First-principles data

IrMgSb [Pnma] / r2SCAN / Fermi-level density of states g(E_F) in the presence of SOC 0.39 per eV per atom
Y8CTe3S3 [R-3m] / r²SCAN+rVV10 / Fermi-level density of states g(E_F) in the presence of SOC 0.48 per eV per atom
In4Au [Ccce] / r2SCAN / Fermi-level density of states g(E_F) in the presence of SOC 0.40 per eV per atom
HgIn2Cl2 [P21/m] / r²SCAN+rVV10 / Fermi-level density of states g(E_F) in the presence of SOC 0.14 per eV per atom
Ir5Ti4Sc [P4/mmm] / r2SCAN / Fermi-level density of states g(E_F) in the presence of SOC 0.82 per eV per atom / cohesive energy E_c including the spin-orbit interaction 6.41 eV per atom
HfRhAl2 [Cmcm] / r2SCAN / Fermi-level density of states g(E_F) in the presence of SOC 0.45 per eV per atom / cohesive energy E_c including the spin-orbit interaction 5.42 eV per atom
AuTi2O [Cmcm] / r2SCAN / Fermi-level density of states g(E_F) in the presence of SOC 0.63 per eV per atom
In6Au3Sr [P2_1/m] / r2SCAN / Fermi-level density of states g(E_F) in the presence of SOC 0.40 per eV per atom
Zn12NbHf3 [P4/mmm] / r2SCAN / Fermi-level density of states g(E_F) in the presence of SOC 0.53 per eV per atom / cohesive energy E_c including the spin-orbit interaction 2.84 eV per atom
RuCoMnSb [F-43m] / r2SCAN / Fermi-level density of states g(E_F) in the presence of SOC 0.32 per eV per atom
Sn2Ba2Sb3 [C2/m] / r²SCAN+rVV10 / Fermi-level density of states g(E_F) in the presence of SOC 0.21 per eV per atom
Cu2Pt8Hf [C2/m] / r2SCAN / Fermi-level density of states g(E_F) in the presence of SOC 0.68 per eV per atom / cohesive energy E_c including the spin-orbit interaction 5.44 eV per atom
UIr2Si2 [P4/nmm] / r2SCAN / Fermi-level density of states g(E_F) in the presence of SOC 0.73 per eV per atom
SnZnCe [P6_3/mmc] / r2SCAN / Fermi-level density of states g(E_F) in the presence of SOC 0.14 per eV per atom
Hf3Pd2Pt [P21/m] / r2SCAN / Fermi-level density of states g(E_F) in the presence of SOC 0.60 per eV per atom
Sn3Rh4Si [Pm] / r2SCAN / Fermi-level density of states g(E_F) in the presence of SOC 0.39 per eV per atom
SnCrSe3 [P2_1/m] / r²SCAN+rVV10 / Fermi-level density of states g(E_F) in the presence of SOC 0.17 per eV per atom
In4IrRhLa2 [Amm2] / r2SCAN / Fermi-level density of states g(E_F) in the presence of SOC 0.43 per eV per atom
Sn2AuPdLa [P2_1/m] / r2SCAN / Fermi-level density of states g(E_F) in the presence of SOC 0.37 per eV per atom
Ga2PtRhCa [P4/nmm] / r2SCAN / Fermi-level density of states g(E_F) in the presence of SOC 0.36 per eV per atom
Bi2In8Ag [C2/m] / r2SCAN / Fermi-level density of states g(E_F) in the presence of SOC 0.44 per eV per atom
ZnPd3Hf8 [P4/mmm] / r2SCAN / Fermi-level density of states g(E_F) in the presence of SOC 0.56 per eV per atom
Zn2HfGe2 [Cmcm] / r2SCAN / Fermi-level density of states g(E_F) in the presence of SOC 0.26 per eV per atom
Ta3Si2 [P4/mbm] / r2SCAN / Fermi-level density of states g(E_F) in the presence of SOC 0.54 per eV per atom / cohesive energy E_c including the spin-orbit interaction 6.98 eV per atom
Al3IrNb2 [P6_3/mmc] / r2SCAN / Fermi-level density of states g(E_F) in the presence of SOC 0.50 per eV per atom / cohesive energy E_c including the spin-orbit interaction 5.68 eV per atom
AuPdSr6Ba2 [Fm-3m] / r2SCAN / Fermi-level density of states g(E_F) in the presence of SOC 0.70 per eV per atom
In3Au8 [C2/m] / r2SCAN / Fermi-level density of states g(E_F) in the presence of SOC 0.29 per eV per atom
Pt4MgSr2Ge3 [P-4m2] / r2SCAN / Fermi-level density of states g(E_F) in the presence of SOC 0.51 per eV per atom
Pt2SrAs2 [P2_1/c] / r2SCAN / Fermi-level density of states g(E_F) in the presence of SOC 0.54 per eV per atom
Au7GaGe2 [Cmmm] / r2SCAN / Fermi-level density of states g(E_F) in the presence of SOC 0.32 per eV per atom
GaPtLi2 [F-43m] / r2SCAN / Fermi-level density of states g(E_F) in the presence of SOC 0.32 per eV per atom
AlInAu2Pd2Hf2 [P-4m2] / r2SCAN / Fermi-level density of states g(E_F) in the presence of SOC 0.41 per eV per atom